Simulation summary

| compound | symmetry | method | result |
|---|---|---|---|
| Ta4Co5As5 | I-4 | r2SCAN | principal component of the electric field gradient at the tantalum site -2.33 ×10²¹ V/m²; asymmetry parameter of the electric field gradient at Ta 0.96; magnitude of e²qQ/h at the Ta site 179 MHz; frequency of the uppermost Ta NQR line 34.5 MHz |
| AgZn | I41/amd | r2SCAN | principal component of the electric field gradient at the silver site -3.52 ×10²¹ V/m²; asymmetry parameter of the electric field gradient at Ag 0.00; principal component of the electric field gradient at the zinc site 0.79 ×10²¹ V/m²; asymmetry parameter of the electric field gradient at Zn 0.00; magnitude of e²qQ/h at the Zn site 2.33 MHz; frequency of the uppermost Zn NQR line 0.700 MHz |